Computed values

When the C–Sc complex (C(N)–Sc(Al)) in w-AlN (q = 0, S = 1/2, approximately C_3v symmetry) is calculated with DD-PBE0 on HSE06 geometries, the total aluminum spin population is 0.04 electrons, the total carbon spin population is 0.68 electrons, the total nitrogen spin population is 0.15 electrons and the total scandium spin population is 0.14 electrons.
When the F–F complex (F(O)–F(O)) in corundum (Al2O3) (spin-1/2 center with charge -1 and roughly C1 symmetry) is calculated with r²SCAN on HSE06 geometries (remark: this charge is never the stable one), the total aluminum spin population is 0.66 electrons, the total fluorine spin population is 0.05 electrons and the total oxygen spin population is 0.29 electrons.